DFT results

crystal  space group  system  theory  remark  result
RhAl3  P4/mmm, tetragonal  -  WC  -  N(E) within ~0.2 eV of EF 0.400 states/eV per atom; mean magnitude of the group velocity on the Fermi surface 7.286 10⁵ m/s
Mn3HgSeSTe2  P3m1, trigonal  -  PBEsol  -  formation energy per atom -0.08 eV atom⁻¹
ReSeTe  P-6m2, hexagonal  -  optB88-vdW  -  lowest optical phonon frequency at Γ (imaginary shown as negative) 20.21 1/cm
ZrTiO4  P4/mmm  -  PBE  doubtful  CBM effective mass 2.13 mₑ
In4AlGaAs2Sb4  Cm, monoclinic  +0.5% biaxial strain in the (010) plane  PBEsol  -  energy difference ΔE with respect to the unstrained lattice 0.433 meV/atom; average in-plane stress (tensile positive) 0.475 GPa
Li2TaNbO6  R3, rhombohedral  +1% uniaxial strain along [0001]  PBE  -  mean transverse strain ε_trans -0.258 %
Pb2BiNbO6  Pmm2, orthorhombic  at 6 GPa  r2SCAN+rVV10  -  longest Pb–X distance (X = first-shell neighbor) 2.769 Å; ΔV/V -8.241 %
YAg2  I4/mmm, tetragonal  +2.25% shear strain between [110] and [001]  MACE-MPA-0 (machine-learned potential)  -  energy difference ΔE with respect to the unstrained lattice 1.126 meV/atom; stress in shear 0.735 GPa